{"compound": "La₂SiO₄Te", "space_group": "No. 57", "method": "r²SCAN", "bulk modulus B [GPa]": 108}
{"compound": "NaScSnO₄", "space_group": "No. 14", "method": "r²SCAN", "bulk modulus B [GPa]": 129}
{"compound": "ScMoGe", "space_group": "No. 189", "method": "r²SCAN", "bulk modulus B [GPa]": 142}
{"compound": "VMo₇Ge₆Si₁₀", "space_group": "No. 51", "method": "r²SCAN", "bulk modulus B [GPa]": 196}